With HSE06, we obtain for an Al substitutional on Si in 4H-silicon carbide (4H polytype, hexagonal (h) Si site, charge -1) a distance from Al to C (the 3 nearest C) of 1.96 Å, a stretching force constant between Al and C (the 3 nearest C) of 9.4 eV/Å², a distance from Al to C (the 4th nearest C) of 1.98 Å and a stretching force constant between Al and C (the 4th nearest C) of 8.7 eV/Å². With r2SCAN, we obtain for an Al interstitial defect in diamond (carbon) (charge -1) a distance from Al to C (the 5th nearest C) of 1.91 Å and a stretching force constant between Al and C (the 5th nearest C) of 13.3 eV/Å².